Computed values

Q: What does DFT (r2SCAN) give for MgP2Zn2 (Ibca, No. 73)?
A: The formation energy from the elements is -0.4 eV per atom.

Task: estimate the DFT-PBE result for YCdSbTe (P3m1).
Answer: magnetization M 0.0 μ_B/atom

Q: What does r2SCAN+U give for F12Mn2Pd2Rb3 (Pmm2, No. 25)?
A: The volume per atom is 15 Å³ per atom.

Q: What does hybrid DFT (HSE06) give for Ni2In-type strontium fluoride?
A: The calculated bandgap energy is 8.2 eV.

Task: estimate the DFT (r2SCAN) result for BCCe (Cmcm, No. 63).
Answer: bulk modulus B 140 GPa

Task: estimate the hybrid DFT (HSE06) result for ClGaTe (Pnnm, No. 58).
Answer: calculated direct band gap 3.16 eV

Task: estimate the DFT (r2SCAN) result for BaFeNiAs2 (I-4m2).
Answer: formation energy from the elements -0.7 eV per atom

Task: estimate the DFT (r2SCAN) result for AlMg2N5Si2 (Cc, No. 9) (no spin).
Answer: volume per atom 11 Å³ per atom

Task: estimate the r2SCAN+U result for Al3CrO6 (R32, No. 155).
Answer: density 4.32 g/cm^3 and energy relative to competing phases 13 meV per atom

Task: estimate the hybrid DFT (HSE06) result for CaCO2(SO4) (C2).
Answer: calculated bandgap energy 6.5 eV

Task: estimate the r2SCAN+U result for MgMn2(BO3)2 (P21212).
Answer: formation energy from the elements -2.6 eV per atom

Q: What does DFT-PBE give for AgAsK2 (Cmcm, No. 63)?
A: The magnetization M is 0.0 μ_B/atom.